ZrMnSn (P6_3/mmc); DFT-r2SCAN; main component V_zz of the EFG tensor at Zr -6.38 ×10²¹ V/m²; electric field gradient asymmetry η at the zirconium nucleus 0.00; Zr quadrupolar coupling constant C_Q (absolute value) 27.1 MHz; frequency of the uppermost Zr NQR line 8.14 MHz; main component V_zz of the EFG tensor at Mn 4.12 ×10²¹ V/m²; electric field gradient asymmetry η at the manganese nucleus 0.00
Ti(TeO3)2 (P2_1/c); DFT-r2SCAN; Te–O nearest-neighbor distance 1.86 Å; Ti–O nearest-neighbor distance 1.94 Å
Mo2Pd6Ag (P-6m2); DFT-r2SCAN; real part of the dielectric function at 633 nm -6.1; ε″(633 nm) 25
BaMgPdAl (R3m); DFT-r2SCAN; real part of the dielectric function at 633 nm -8.1; ε″(633 nm) 6.6
Y6In2Ga (P-62m); DFT-r2SCAN; Ga 4s electron count per atom (filled states) 1.2; occupied Ga 4s band centre relative to E_F -6.12 eV; Ga 4p electron count per atom (filled states) 2.7; occupied Ga 4p band centre relative to E_F -1.41 eV
BaMg3Pd (Pm-3m); DFT-r2SCAN; magnetic moment per atom 0.10 Bohr magnetons per atom
C3H14FInN2O6P2 (P-1); r²SCAN+rVV10 shifted to the HSE06 gap; energy at which direct absorption first reaches 1 per micrometre 7.01 eV; computed absorption edge offset above E_g 0.12 eV; energy at which direct absorption first reaches 10 per micrometre 7.60 eV; direct contribution to the absorption coefficient at 589 nm 0.00 per μm; ideal solar cell efficiency for a 0.5 μm thick absorber with direct absorption only 0.0 %
Li2AgBr3 (Imm2); r²SCAN+rVV10; hole effective mass along the a axis 0.84 m_e; effective mass of holes in the c direction 9.4 m_e
LiVCl2F4 (I4/mmm); DFT-HSE06; computed lowest direct bandgap 2.29 eV; computed E_g^SOC 2.29 eV
NiPdPtGa (Pmmm); DFT-r2SCAN; unsigned on-site spin magnetic moment (Ni, w/ SOC) 0.68 μ_B; net spin magnetisation including spin-orbit coupling 0.85 μB per formula unit
Ta4C2SbP (P-6m2); DFT-r2SCAN; main component V_zz of the EFG tensor at P -0.56 ×10²¹ V/m²; electric field gradient asymmetry η at the phosphorus nucleus 0.00
TlCaCl3 (Cmcm); r²SCAN+rVV10; effective mass of holes in the c direction 1.6 m_e; hole effective mass along the a axis 2.3 m_e; effective hole mass parallel to b 2.4 m_e
YbCdTiSbO7 (Imma); DFT-r2SCAN; O 2p electron count per atom (filled states) 5.0; centre of gravity of the occupied O 2p states with respect to the top of the valence band -2.58 eV
Na2CrPN4 (I-4); DFT-r2SCAN; atomic volume 12.1 Å³/atom
Na3Cd3ReO8 (R-3m); DFT-r2SCAN; computed direct band gap with SOC 2.02 eV
CeIrIn5 (P4/mmm); DFT-r2SCAN; unsigned on-site spin magnetic moment (Ce, w/ SOC) 0.93 μ_B
Ba2Ir3PdSb4 (P-4m2); DFT-r2SCAN; real part of the dielectric function at 633 nm -2.4; ε″(633 nm) 8.5
C8H17Cl4N3O4Sn (Ima2); r²SCAN+rVV10; Cl 3p electron count per atom (filled states) 5.5; centre of gravity of the occupied Cl 3p states with respect to the top of the valence band -1.19 eV
FeP2O7 (P-1); r²SCAN+U; magnetic moment per atom 0.00 Bohr magnetons per atom
Na2Mg2AsP (P4mm); DFT-r2SCAN; m_e* in the ab plane 0.18 m_e; electron effective mass along [001] 0.48 m_e
C8H2I3NO4Pb (P3_1); r²SCAN+rVV10; average Bader volume of Pb 23.7 Å³; average Bader volume of C 8.6 Å³; average Bader volume of O 16.3 Å³; average Bader volume of N 14.8 Å³; average Bader volume of H 3.0 Å³; average Bader volume of I 41.8 Å³
La2Y3Ru2 (C2/m); DFT-r2SCAN; E_f -0.28 eV per atom
C6H24F6N2O2Sn (C2/m); r²SCAN+rVV10; electron effective mass along b 0.93 m_e; electron effective mass in a direction tilted 26 degrees from the perpendicular to the ab plane 1.1 m_e; effective mass of electrons at an angle of 6° to [10−1] 1.4 m_e
Ag2MgMnO4 (P2/m); r²SCAN+U shifted to the HSE06 gap; principal index of refraction at λ = 589 nm with vibration direction 7° from c 2.81; RI at 589 nm (almost normal to the bc plane) 2.91; n (E ∥ b, λ = 589 nm) 3.02